Calculated properties

When Si5C3Sn2 in Cm is calculated with DFT-r2SCAN, the N(E) within ~0.4 eV of E_F is 0.173 states/eV per atom.

We ran DFT-PBEsol on a Bi1 Se1 Te1 Tl1(11-20) slab in R3m, rhombohedral (4.4 Å thick layer) and found that its valence band maximum below the vacuum level is 4.79 eV.

When AgLi3 in Fm-3m is calculated with DFT-PBE, the volume per atom is 16.7 Å^3/atom.

We ran MACE-MPA-0+D3(BJ) (machine-learned potential) on ZrCl4 in P2/c and found that its ΔH_f is -2.01 eV per atom. In the lab, it shows a formation enthalpy of -982 kJ/mol (298 K).

We ran DFT (LDA) on an orthorhombic manganese monophosphide(001) slab (11.7 Å thick layer) and found that its N(E) within ~0.2 eV of E_F is 0.690 states/eV per atom, its degree of spin polarisation around E_F is -23.05 % and its maximum spin magnetic moment on a single atom is 2.156 μ_B.

We ran SCAN on neutral V(Al) (next to 1 N and 3 O) in Al3 N1 O3 in R-3m, rhombohedral (28-atom host supercell) and found that its M_tot per cell is 3 μ_B and its maximum spin magnetic moment on a single atom is 0.709 μ_B.

We ran PET-OMat-S (machine-learned potential) on Au1 Co1 Cu2 Sn4 in P3m1, trigonal and found that its ΔH_f is -0.07 eV per atom.

We ran PBE+U on neutral V(O) (site 1 of 6) in Ba2 O9 Sr1 Ti3 in Amm2, orthorhombic (30-atom host supercell) and found that its M_tot per cell is 2 μ_B and its maximum spin magnetic moment on a single atom is 0.328 μ_B.

When AgCu5I6 in Pm is calculated with DFT (LDA), the calculated widest band gap in the vicinity of the Fermi level is 1.502 eV and the calculated energy gap between occupied and unoccupied states is 1.502 eV.

We ran r2SCAN+D3(BJ) on P(S) (site 3 of 4) in Hf1 S4 Sn1 in P3m1, trigonal (sublattice concentration 1/16) and found that its M_tot per cell is 1.002 μ_B and its maximum spin magnetic moment on a single atom is 0.263 μ_B.

When an ordered GaAs0.2Sb0.8(100) slab in Imm2, orthorhombic (6.5 Å thick layer) is calculated with DFT-PBE, the surface energy σ is 0.49 J/m².

When a two-dimensional crystal of ordered InTe0.5Se0.5 in Pmn21, orthorhombic (1 ML) is calculated with rev-vdW-DF2, the electron affinity is 4.48 eV.

We ran DFT-PBE on Al2 Ga1 In1 O6 in R3, rhombohedral and found that its enthalpy of mixing ΔH_mix from the R3 end members In3GaO6 and Al3GaO6 is 35.46 meV/atom.

When Cd2PI in P3m1 is calculated with HSE06@PBE, the calculated energy gap is 0.85 eV.

We ran DFT-PBEsol on a Co1 Ni2 Si6(001) slab in Immm, orthorhombic (11.3 Å thick layer) and found that its avg. NN distance r_NN is 2.294 Å, its z_max − z_min of the slab's atomic positions is 9.474 Å and its shortest interatomic distance is 2.249 Å.

We ran r2SCAN+D3(BJ) on a two-dimensional crystal of Bi1 Sb1 Se2 Te1 in R3m, rhombohedral (3 layers thick) and found that its electron affinity is 4.68 eV.